First-principles data

alpha-Al2O3 (R-3c), F on O's site next to Zr on Al's site, charge +1, spin 1/2, about C1 symmetry, nucleus: Al with 5 O at 1.76 to 2.00 Å, 2.9 Å from the atom with the most spin
functional: DD-PBE0 on HSE06 geometries
remark: the isotropic part lacks core polarization
²⁷Al isotropic hyperfine coupling constant: 8.32 MHz
²⁷Al dipolar hyperfine coupling b (A∥ = a_iso + 2b): 3.58 MHz